Calculations on neutral Mo on the Rh site in intermetallic HfZrMoRh (P4mm, #99) (32 atoms/cell) with DFT-HSE06 yield a density of states within about 0.4 eV of the Fermi energy of 0.676 states/eV per atom.

With DFT-r2SCAN, we obtain for a neutral Ge vacancy (site 3 of 3) in Ge₅Se₆ (C2/m, #12) (33 atoms/cell) a density of states within about 0.4 eV of the Fermi energy of 0.409 states/eV per atom.